r²SCAN+rVV10 predicts that a perovskite SrTiO3/CaTiO3 (001) superlattice (1 and 1 cation planes in turn, stress-free, space group Pmc21) (remark: not checked against measurements) has an average bond length d_av of Sr of 2.661 Å, a shortest Sr–ligand distance of 2.480 Å, an effective number of nearest neighbors around Sr of 9.8, a maximum atomic displacement of Sr relative to its ideal position of 0.04 Å, an average bond length d_av of Ca of 2.540 Å and a shortest Ca–ligand distance of 2.406 Å.
r²SCAN+rVV10 gives perovskite SrTiO3 with 1 Hf for Ti in 4 formula units ((111) film at -2% biaxial strain, space group P1) (remark: not checked against measurements; for one orientation of the dopants) an average bond length d_av of Sr of 2.701 Å, a shortest Sr–ligand distance of 2.512 Å, an effective number of nearest neighbors around Sr of 10.5, a maximum atomic displacement of Sr relative to its ideal position of 0.10 Å, an average bond length d_av of Hf of 2.042 Å and a shortest Hf–ligand distance of 2.033 Å.
r²SCAN+rVV10 predicts that the Ruddlesden-Popper phase Sr2SnO4 (P42/ncm, stress-free) (remark: not checked against measurements) has an average bond length d_av of Sr of 2.640 Å, a shortest Sr–ligand distance of 2.402 Å, an effective number of nearest neighbors around Sr of 7, a maximum atomic displacement of Sr relative to its ideal position of 0.11 Å, an average bond length d_av of Sn of 2.049 Å and a shortest Sn–ligand distance of 2.034 Å.
r²SCAN+rVV10 predicts that perovskite SrTiO3 ((001) film clamped to the lattice of LaNiO3, space group I4cm) (remark: not checked against measurements) has an average bond length d_av of Sr of 2.693 Å, a shortest Sr–ligand distance of 2.546 Å, an effective number of nearest neighbors around Sr of 10.9, a maximum atomic displacement of Sr relative to its ideal position of 0.07 Å, an average bond length d_av of Ti of 1.929 Å and a shortest Ti–ligand distance of 1.875 Å.
r²SCAN+rVV10 gives perovskite SrTiO3 with 2 Ga for Ti and 1 O vacancy in 8 formula units (lowest arrangement found, stress-free, space group Pmm2) (remark: not checked against measurements; its symmetry isn't settled) an average bond length d_av of Sr of 2.740 Å, a shortest Sr–ligand distance of 2.648 Å, an effective number of nearest neighbors around Sr of 11.3, a maximum atomic displacement of Sr relative to its ideal position of 0.06 Å, an average bond length d_av of Ti of 1.950 Å and a shortest Ti–ligand distance of 1.919 Å.
r²SCAN+rVV10 gives 4H hexagonal SrSnO3 (stress-free, space group P31c) (remark: not checked against measurements; the 4H hexagonal cell's phonons weren't tested) an average bond length d_av of Sr of 2.586 Å, an effective number of nearest neighbors around Sr of 6.1, an average bond length d_av of Sn of 2.070 Å and an effective number of nearest neighbors around Sn of 6.
r²SCAN+rVV10 gives perovskite SrTiO3:Zr (1 Zr_Ti per 4 f.u.) ((001)-oriented film under 0% biaxial strain, space group P1) (remark: not checked against measurements; for one orientation of the dopants) an average bond length d_av of Sr of 2.740 Å, a shortest Sr–ligand distance of 2.548 Å, an effective number of nearest neighbors around Sr of 10.6, a maximum atomic displacement of Sr relative to its ideal position of 0.13 Å, an average bond length d_av of Zr of 2.072 Å and a shortest Zr–ligand distance of 2.056 Å.
r²SCAN+rVV10 predicts that perovskite SrTiO3 with 1 Ti vacancy and 2 O vacancies in 4 formula units (lowest arrangement found, stress-free, space group P1) (remark: not checked against measurements) has an average bond length d_av of Sr of 2.665 Å, a shortest Sr–ligand distance of 2.405 Å, an effective number of nearest neighbors around Sr of 8.2, a maximum atomic displacement of Sr relative to its ideal position of 0.29 Å, an average bond length d_av of Ti of 1.893 Å and a shortest Ti–ligand distance of 1.726 Å.